Computed values

Within PET-OMAD-S (machine-learned potential), a neutral vacant Cu site (VCu) in monoclinic InCuGa$_2$O$_4$ (C2/m) (32-atom cell, chemical potentials of the pure elements) is found to have a formation energy of 0.22 eV.
Within PET-OMat-S (machine-learned potential), a neutral vacant Te site (VTe) in orthorhombic MnTe$_2$ (Cmcm) (24-atom cell, Te-rich growth conditions) (remark: doubtful: it includes the strain energy of another functional's geometry) is found to have a formation energy of 0.39 eV.
Within PET-OMat-S (machine-learned potential), a neutral vacant Cs site (VCs) (next to 2 Br and 4 Cl) in cubic ordered CsCl$_{0.75}$Br$_{0.25}$ (Pm-3m) (32-atom cell, chemical potentials of the pure elements) is found to have a formation energy of 2.95 eV.
Within DFT (r2SCAN), a neutral Sc vacancy in MgScNi4 (F-43m) (24-atom cell, from the pure elements) is found to have a formation energy of 3.61 eV.
A neutral S-on-Te antisite defect (STe) in trigonal Hf$_3$Zr$_2$S$_8$Te$_2$ (P-3m1) (45-atom cell, chemical potentials of the pure elements) was studied in rVV10, where its formation energy equals -1.32 eV.
Within r²SCAN+D3(BJ)-ATM, a neutral O vacancy (site 3 of 3) in BiSeO3Cl (P212121) (24-atom cell, from the pure elements) is found to have a formation energy of 2.54 eV.
A neutral Hg vacancy in BaHgSnS4 (Ama2) (28-atom cell, from the pure elements) was studied in r²SCAN+D3(BJ)-ATM, where its formation energy equals 3.20 eV.
A neutral Nb-on-W antisite defect (NbW) (next to 4 Mo, 2 Nb and 2 W) in orthorhombic Nb$_3$W$_3$Mo$_2$ (Immm) (32-atom cell, chemical potentials of the pure elements) was studied in PET-OMat-S (machine-learned potential), where its formation energy equals 0.04 eV.